We ran non-spin-polarized r2SCAN+rVV10//rev-vdW-DF2 in VASP on the reaction MoO(NH)Cl2* → MoOCl2* + NH* on β-Mo2N(001) (remark: the same calculation in rev-vdW-DF2 missed its lab check; these minima needn't be the lowest) and found that its forward barrier from the local minimum just before the transition state is 1.475 eV and its reverse barrier from the local minimum just after the transition state is 0.946 eV.
We ran PBE0-D3(BJ) on gaseous YCp2(NEtMe) and found that its shortest Y-C distance (centre to ligand) is 2.635 Å, its longest Y-C distance (centre to ligand) is 2.652 Å, its Y-N distance (centre to ligand) is 2.180 Å, its intrinsic atomic orbital charge on the central Y is 1.26 e and its Bader charge on the central Y is 1.99 e.
When the gas-phase reaction cyclo[C(CH3)(SiH3)CHCHCHCH] → cyclo[C(CH2)CHCHCHCH] + SiH4 is calculated with ωB97M(2)//PBE0-D3(BJ) (remark: not checked against measurements), the reaction enthalpy at 298 K is 115.7 kJ/mol.
We ran HSE06 on r2SCAN+rVV10 geometries on antipolar orthorhombic (Pbca) HfO2 with Ti on 6.25% of the cation sites (clamped to the polar phase's (111) plane at +3% biaxial strain, in its own lowest orientation, one quasi-random Hf30Ti2O64 cell) (remark: not checked against measurements) and found that its energy relative to the polar Pca21 film is 28.1 meV per formula unit.
We ran DD-RSH-CAM on W_Ga in beta-gallium oxide (4i site, CN = 6 (O), mean d = 2.00 Å) and found that its highest stable charge is 3 e and its lowest stable charge is 0.00 e.
We ran rev-vdW-DF2//r2SCAN+rVV10 on the etch step (*Si)SiF3 → *SiF + SiF2(g) (SiF2 leaving) on mono-H-terminated Si(111), one H per top-layer Si (lateral cell area of 1.15 nm²) (remark: r2SCAN+rVV10 missed its lab check on desorption) and found that its reaction energy (to the separated products) is 1.98 eV and its desorption energy of the gaseous product is 0.23 eV.
We ran harmonic transition-state theory on r2SCAN+rVV10//rev-vdW-DF2 on the bond scission of adsorbed CH₃ that gives CH₂* and H* on molybdenum (111) (remark: the same calculation in rev-vdW-DF2 missed its lab check on barriers) and found that its log10 of the forward rate constant in s⁻¹ (200 °C) is 6.0, its log10 of the forward rate constant in s⁻¹ (300 °C) is 7.2, its log10 of the forward rate constant in s⁻¹ (400 °C) is 8.1 and its log10 of the backward rate constant in s⁻¹ (300 °C, per site at unit coverages) is 5.3.
We ran optB88-vdW//rev-vdW-DF2 on Co(CH₃N(CH₃)CH₂CHN(CH₃)CH₃)Cl₂(ad) → CoCl₂(ad) + CH₃N(CH₃)CH₂CHN(CH₃)CH₃(ad) on CoAl(110) (Al/Co termination) (remark: this method puts whole depositions too far uphill) and found that its reaction energy (each species adsorbed separately) is -0.17 eV.
We ran PBEsol on wurtzite-type AlN with gallium substituted on 4.17% and lanthanum on 4.17% of the cation sites (zero stress, one Al₄₄Ga₂La₂N₄₈ special quasirandom structure (SQS)) (remark: the same calculation in r2SCAN+rVV10 missed its lab check) and found that its optical permittivity perpendicular to c is 4.88 and its optical permittivity along c is 5.06.
When cubic aluminum [Fm3̄m, no. 225] (sheared along [100] on (001), cell otherwise free to relax) is calculated with r2SCAN (remark: past the first instability in r2SCAN), the volume change (at 17.5% shear strain) is 2.7 %, the volume change (at 19.2% shear strain) is 3.1 % and the volume change (at 21% shear strain) is 3.4 %.
When CH₂C(ads) on NiAl(110) with Al/Ni termination is calculated with rev-vdW-DF2 (remark: this method missed its lab check), the formation energy (against CH4(g) and H2(g)) is 2.65 eV.
We ran rev-vdW-DF2 on solid Ga2(C4H7O2)2(Et)4 (C4H7O2 has SMILES CC(=O)C(C)[O-]) (molecular crystal, space group P-1, 2 formula units per primitive cell, hypothetical packing copied from the Al analogue, an ordered model of a disordered crystal) and found that its density is 1.388 g/cm³.
We ran scalar-relativistic CCSD(T) on the Fe + Sr system (two neutral atoms in free space) (lowest state found, referenced to the free atoms) (remark: not checked against measurements) and found that its interaction energy (0.35 Å apart) is 4455.7 eV, its interaction energy (0.4 Å apart) is 3072.1 eV, its interaction energy (0.45 Å apart) is 2205.4 eV, its interaction energy (0.5 Å apart) is 1616.7 eV, its interaction energy (0.8 Å apart) is 301.8 eV and its interaction energy (0.9 Å apart) is 175.6 eV.
When As_Ga in gallium phosphide (defects of charge +2 at 1 × 10²⁰ cm⁻³, no scattering by free electrons or holes) is calculated with r2SCAN + T-matrix and Boltzmann transport (remark: this method missed its lab check on dopants that give free carriers; the defect's scattering is probably a little low), the lattice thermal conductivity at 300 K (with only the defect's force-constant change) is 79.9 W/(m K).
We ran ωB97M-V/SMD//B3LYP-D4 on Si-H bond oxidation by H₂O₂ in aqueous solution (Si cluster model Si(SiH₃)₂(OH)-H) (reactants plus 3 explicit H2O, etchant conc. 1 M, multistep oxidative route) (remark: this method missed its lab check) and found that its electronic energy of the reactant complex relative to the separated reactants is -37.3 kJ/mol, its electronic energy of the first transition state relative to the separated reactants (Si-O forms and 3 H transfers) is 34.8 kJ/mol, its electronic energy of the intermediate relative to the separated reactants (adduct) is -8.6 kJ/mol and its electronic energy of the product complex relative to the separated reactants is -481.4 kJ/mol.
When the gas-phase protolysis Ir(EtCp)(chd) + HCl → Ir(chd)Cl + EtCpH (EtCpH: 1-ethylcyclopentadiene, chd: 1,3-cyclohexadiene) is calculated with transition-state theory with Eckart tunneling on PW6B95-D3(BJ)//ωB97X-D3(BJ) (remark: the same calculation in ωB97M-V missed its lab check on rates), the log10 of the rate constant in cm³ molecule⁻¹ s⁻¹ (100 °C, high-pressure limit) is -29.1, the log10 of the rate constant in cm³ molecule⁻¹ s⁻¹ (200 °C, high-pressure limit) is -25.8, the log10 of the rate constant in cm³ molecule⁻¹ s⁻¹ (300 °C, high-pressure limit) is -23.6 and the log10 of the rate constant in cm³ molecule⁻¹ s⁻¹ (400 °C, high-pressure limit) is -22.1.